Computed values

## CH<sub>3</sub>-functionalized a-SiO<sub>2</sub> with 4.1 Si-CH<sub>3</sub> sites per nm², O atom (in C2H4O; bonded to C, and to Si of the surface) of reacted MeCHO (turned into C3H7O (with CH3 from the slab, on Si)), at a coverage of 0.69/nm²
r2SCAN on r2SCAN+rVV10 geometries results
remark: one small patch, and a learned potential made the glass; other products may be lower
O Bader charge (ground state): -1.40 e
q<sub>Bader</sub>(O) with the core hole (hole charge included): -0.79 e
screening electrons gained by the adsorbate with the core hole (Bader count, which overstates charge transfer): 0.34

## monoclinic hafnium oxide, Sn<sub>Hf</sub>-Mg<sub>Hf</sub> pair, net charge 0 e
r²SCAN results
Bader charge of one O atom 3.0 Å from the defect center (higher value of the 2 types at that distance): -1.29 e
Bader charge of one O atom 3.1 Å from the defect center (lower value of the 2 types at that distance): -1.34 e
Bader charge of one O atom 3.1 Å from the defect center (higher value of the 2 types at that distance): -0.77 e
QTAIM charge of a single O atom 3.2 Å away from the defect centre: -1.32 e
QTAIM charge of a single O atom 3.8 Å away from the defect centre: -1.33 e
QTAIM charge of a single O atom 3.9 Å away from the defect centre: -1.37 e